Simulation summary

Ca2O4V [Pbam, no. 55] was studied in DFT (PBEsol) (remark: doubtful: the gap is so narrow that the bands may be inverted), where its m_e* equals 3.98 m0.

A Mn dopant on a Ta site in D022 tantalum trialuminide (20% Mn) was studied in DFT (r2SCAN), where its lattice constant a equals 3.834 Å, its length of lattice vector c equals 8.414 Å, its average distance from the dopant site to its 12 nearest neighbors equals 2.771 Å and its change in average atomic volume equals -1.179 %.